DFT results

According to DFT-r2SCAN, the (001) surface of Mg4PdBi in C2/c (5.3 Å film) has a density of states within about 0.2 eV of the Fermi energy of 0.340 states/eV per atom.

At the DFT-r2SCAN level, Ni5Cu in P4/mmm shows a lattice parameter along the a axis of 2.467 Å, a lattice constant c of 10.50 Å, a D_calc of 9.276 g cm⁻³, a mean NN distance of 2.449 Å and a smallest interatomic separation of 2.440 Å.